Calculated properties

Na3LiS4 [P-6m2]
functional: DFT (PBEsol)
lowest q = 0 optical phonon frequency ν<sub>opt</sub> (minus sign if imaginary): -48.33 cm⁻¹

Hf2SSeTe2 [Cm], Br substituting for S (site 2 of 2), 1 in 4
functional: PBE+D3(BJ)
a-axis length: 26.42 Å
lattice parameter b: 3.772 Å
c-axis lattice parameter: 6.528 Å
mean distance between the dopant and its 3 nearest neighbours: 2.776 Å
change in average atomic volume: 0.656 %

FeB [Pnma], (001) surface, 4.0 Å film
functional: DFT (PBEsol)
surface energy: 3.2 J m-2

VTaNbC3 [P3m1], Zr substituting for Nb, 1 in 4
functional: rVV10
remark: doubtful: it includes the strain energy of another functional's geometry
substitution energy: -1.0 eV

CdMg<sub>2</sub>ZnO<sub>4</sub> [Amm2, orthorhombic]
functional: DFT (PBEsol)
static dielectric constant ε<sub>0</sub>: 8

alpha-cristobalite-like carbon dioxide, (001) face, thickness t = 12.7 Å
functional: r2SCAN meta-GGA
valence band maximum below the vacuum level: 9.5 eV

Be<sub>2</sub>CdZnTeSe<sub>3</sub> [Cm, monoclinic]
functional: DFT (PBEsol)
average distance d<sub>avg</sub> from Te to the 2 nearest atoms: 2.433 Å
average distance d<sub>avg</sub> from Se to the 2 nearest atoms: 2.277 Å

Pt2GeSi [Pmn21], (100) surface, 5.5 Å film
functional: DFT (PBE)
work function φ: 4.7 eV

CsCl-type TiRu, titanium-site tungsten (WTi), substitution level 1/16
functional: DFT (PBE)
density of states within about 0.4 eV of the Fermi energy: 0.381 states/eV per atom

Ga<sub>2</sub>NP [P3m1, trigonal], neutral interstitial nitrogen (N<sub>i</sub>), 36-atom simulation cell
functional: DFT (PBEsol)
density of states within about 0.4 eV of the Fermi energy: 0.153 states/eV per atom

SnZnSe2 [R3m], Bi substituting for Se (next to 3 Sn), 1 in 14
functional: PBEsol+D3(BJ)
remark: doubtful: it includes the strain energy of another functional's geometry
substitution energy: 0.9 eV

FeCoNi2 [Pmm2], (110) surface, 6.1 Å film
functional: DFT (PBE)
mean NN distance: 2.448 Å
geometric slab thickness excluding atomic radii: 4.089 Å
minimum nearest-neighbour distance: 2.418 Å

WTiSi2 [Imm2], (100) surface, 7.7 Å film
functional: DFT (PBEsol)
mean NN distance: 2.513 Å
geometric slab thickness excluding atomic radii: 6.062 Å
minimum nearest-neighbour distance: 2.446 Å

B2 CoTi [Pm-3m], (110) surface, 8.4 Å film
functional: DFT (PBE)
surface energy: 1.8 J m-2

YLuSi<sub>2</sub>O<sub>7</sub> [C2, monoclinic]
functional: MS2
remark: doubtful: it includes the strain energy of another functional's geometry
E<sub>form</sub>: -3.4 eV per atom

SiGeCO<sub>6</sub> [P2, monoclinic]
functional: DFT (PBEsol)
remark: doubtful: it includes the strain energy of another functional's geometry
formation energy referenced to the C222 phases of Si<sub>2</sub>GeO<sub>6</sub> and GeC<sub>2</sub>O<sub>6</sub>: -25.99 meV per atom

Ga<sub>5</sub>N<sub>2</sub>P<sub>2</sub>As [R3m, rhombohedral], (11-20) face, thickness t = 3.6 Å
functional: r2SCAN meta-GGA
valence band maximum below the vacuum level: 5.9 eV

Ni3In2S2 [R-3m], neutral N interstitial, 28-atom cell, from the pure elements
functional: SevenNet-0 (machine-learned potential)
defect formation enthalpy ΔH<sub>f</sub>: 2.1 eV

RuCo<sub>2</sub> [P-3m1, trigonal]
functional: WC
remark: not the ground state
density of states within about 0.4 eV of the Fermi energy: 1.437 states/eV per atom
spin polarization near the Fermi level: -18.99 %
largest on-site spin moment: 1.339 μB

tetragonal lithium metaborate, (110) face, thickness t = 4.5 Å
functional: rSCAN
valence band maximum below the vacuum level: 6.6 eV

Mg<sub>16</sub>ScAl<sub>12</sub> [I-43m, cubic], magnesium-site indium (InMg) (16-fold site), substitution level 1/16
functional: DFT-LDA
density of states within about 0.4 eV of the Fermi energy: 0.379 states/eV per atom

Sc<sub>6</sub>Ga<sub>2</sub>BAl<sub>3</sub>N<sub>12</sub> [P31m, trigonal]
functional: DFT (PBE)
remark: doubtful
hole effective mass m<sub>h</sub>* harmonically averaged over directions: 4.599 m_0

Ag2CuAl3 [P3m1], neutral Cu vacancy, 24-atom cell, from the pure elements
functional: DFT (PBE)
defect formation enthalpy ΔH<sub>f</sub>: 0.8 eV

Sc<sub>5</sub>InN<sub>6</sub> [C2/m, monoclinic]
functional: PET-OMat-S (machine-learned potential)
remark: without LO-TO splitting
maximum zone-center phonon frequency (no LO-TO splitting): 607 cm⁻¹